First-principles data

compound, space group, functional, bulk modulus B0 [GPa]
BeCd₃Te₄, "P4̄3m, No. 215", r2SCAN, 45
Co₄Pt₅Ni₄, "I4/m, No. 87", PET-OMat-S (machine-learned potential), 191
Ba3NbFe2O9, P-3m1, CHGNet 0.3.0 (machine-learned potential), 119
TiMo₃N₄, "P3m1, No. 156", SevenNet-l3i5 (machine-learned potential), 291
RuIr₅Ga₄, "P4/mmm, No. 123", PBEsol, 262
Cs₂HfCl₅I, "I4mm, No. 107", PBEsol, 11
AlNbO₄, "C2/c, No. 15", SevenNet-0 (machine-learned potential), 215
AgAu₇Sn₈Sb₈, "P1, No. 1", PET-MAD-S 1.6 (machine-learned potential), 78